Computed values

## BaGa2Te4 (space group I422)
r2SCAN results
magnetization M: 0.00 μB per atom

## Ni5CuSiAs2 (space group Amm2)
r2SCAN results
magnetization M: 0.00 μB per atom

## IrCa₂Si₂ (space group No. 12)
r2SCAN results
magnetization M: 0.00 μB per atom

## CuTa2WS6 (space group P6322)
PBE results
magnetization M: 0.00 μB per atom

## Re₇Mo₄K₅O₃₁ (space group No. 38)
r2SCAN results
remark: the magnetic order is undecided
magnetization M: 0.01 μB per atom

## Ti₃Mn₂LiO₈ (space group No. 12)
r2SCAN+U results
magnetization M: 0.00 μB per atom

## Pb₂BaF₆ (space group No. 139)
PBE0 results
magnetization M: 0.00 μB per atom

## BiB2O4Br (space group P-1)
r2SCAN results
magnetization M: 0.00 μB per atom

## PaMn2P2 (space group Pnma)
r2SCAN results
magnetization M: 0.00 μB per atom

## FeMoO₅P (space group No. 15)
r2SCAN+U results
magnetization M: 0.00 μB per atom

## Li5Si2 (space group R-3m)
PBE results
magnetization M: 0.00 μB per atom

## ordered CsSr₀.₅Ca₀.₅Cl₃ (space group No. 225)
r2SCAN+rVV10 results
magnetization M: 0.00 μB per atom

## BaAl2Si2 (space group I4/mmm)
r2SCAN results
magnetization M: 0.00 μB per atom

## CsHAs2O6 (space group I-4)
r2SCAN results
magnetization M: 0.00 μB per atom

## SbCl₅·H₂O (space group No. 1)
optB86b-vdW results
magnetization M: 0.00 μB per atom

## MgLa₂Ge₂ (space group No. 127)
PBE results
magnetization M: 0.00 μB per atom

## GdNbVN4 (space group Amm2)
r2SCAN results
magnetization M: 0.94 μB per atom

## RhTe₂I (space group No. 29)
PBE+D3 results
magnetization M: 0.00 μB per atom

## V₂CrO₃ (space group No. 123)
PBE results
magnetization M: 0.00 μB per atom

## Al₂BaSb₂O₇ (space group No. 155)
r2SCANh results
magnetization M: 0.00 μB per atom

## K₃SI (space group No. 221)
r2SCAN+rVV10 results
magnetization M: 0.00 μB per atom

## YLuLi₂F₈ (space group No. 82)
HSE06 results
magnetization M: 0.00 μB per atom

## La₂SrO₄ (space group No. 122)
r2SCAN results
magnetization M: 0.00 μB per atom

## SnSr₃H₂ (space group No. 63)
r2SCANh results
magnetization M: 0.00 μB per atom